Computed values

We ran HSE on tetragonal GaPd2KSe4 (P4/nmm, #129) and found that its formation enthalpy is -0.7 eV atom⁻¹.
When cubic Os4Ti3Si (Im-3m, #229) is calculated with r²SCAN, the formation enthalpy is -0.7 eV atom⁻¹.